r²SCAN run on one H substituting for O in amorphous In-Ga-Zn oxide (In:Ga:Zn = 1:3:6), q = -1, d(H–Zn) = 1.62 Å, d(H–In) = 1.94 Å, d_min(H···O) = 2.62 Å (remark: a learned potential made the glass; this method's wavenumbers just missed their lab check) finished: highest harmonic vibrational frequency of H = 1554 1/cm, q_Bader(H) = -0.47 e
r²SCAN run on interstitial H in amorphous InGaZnO4 of low density (5.53 g/cm³), charge -1, with H bonded to Zn at 1.62 Å, Zn at 1.70 Å, and 2.48 Å from the nearest O (remark: a learned potential made the glass; this method's wavenumbers just missed their lab check) finished: highest harmonic vibrational frequency of H = 1611 1/cm, q_Bader(H) = -0.40 e
r²SCAN run on single H trapped at an O vacancy in amorphous Ga–Zn–O with an Ga:Zn cation ratio of 2:1, q = +1, d(H–Zn) = 1.64 Å, d(H–Ga) = 1.69 Å, d_min(H···O) = 2.31 Å (remark: a learned potential made the glass; this method's wavenumbers just missed their lab check) finished: highest harmonic vibrational frequency of H = 1680 1/cm, q_Bader(H) = -0.45 e
r²SCAN run on interstitial H in amorphous In-Ga-Zn oxide (In:Ga:Zn = 2:1:1), charge -1, with H bonded to Ga at 1.78 Å, In at 2.03 Å, and 2.40 Å from the nearest O (remark: a learned potential made the glass; this method's wavenumbers just missed their lab check) finished: highest harmonic vibrational frequency of H = 1204 1/cm, q_Bader(H) = -0.48 e